r2SCAN meta-GGA run on Co4 Ni2 Pt1(112̄0) slab (No. 160), 3.8 Å thick film finished: DOS within ~0.2 eV of EF = 0.845 states/eV per atom, spin polarization near the Fermi level = -63.35 %, maximum local spin moment = 2.176 μ_B
mBEEF run on Al4 Pt1 Ru3(112̄0) slab (No. 166), 10.5 Å thick film finished: DOS within ~0.2 eV of EF = 0.390 states/eV per atom
vdW-DF3-opt1 run on La1 P2 Sc1, (112̄0)-oriented slab, thickness t ≈ 12 Å (ordered-cell indices), Y substitution at the outermost La sites finished: DOS within ~0.2 eV of EF = 0.359 states/eV per atom
r2SCAN+SOC run on orthorhombic PtSi (Pnma), (110) surface, 4.5 Å film (remark: doubtful) finished: DOS within ~0.2 eV of EF = 0.340 states/eV per atom
DFT (PBEsol) run on CrRh2, (001) film, about 11 Å thick, with W for the outermost Cr finished: DOS within ~0.2 eV of EF = 0.932 states/eV per atom
r2SCAN+rVV10 run on Sr4Mg3Al (P4/mmm), (110) surface, 5.7 Å film finished: DOS within ~0.2 eV of EF = 0.872 states/eV per atom
r2SCAN+rVV10 run on Al3 Cu2 Hf2 Ni1 Sc1 (No. 38) finished: DOS within ~0.2 eV of EF = 0.551 states/eV per atom
DFT (PBEsol) run on In2 Rh1(101) slab (No. 140), 10.7 Å thick film (remark: doubtful) finished: DOS within ~0.2 eV of EF = 0.432 states/eV per atom